crystal, symmetry, system, theory, remark, "shortest Ga-As distance (among the unstrained crystal's neighbours, at the highest stress) [Å]", "longest Ga-As distance (among the unstrained crystal's neighbours, at the highest stress) [Å]"
gallium arsenide (GaAs), No. 216, "compressed along the [110] axis, cell otherwise free to relax", r2SCAN meta-GGA, past the first instability in r2SCAN, 2.38, 2.43